O3 Ra2 Rb2 in C2/m was studied in r2SCAN+rVV10, where its mean Bader charge (Rb) equals 0.76 e, its mean Bader charge (Ra) equals 1.46 e and its mean Bader charge (O) equals -1.48 e.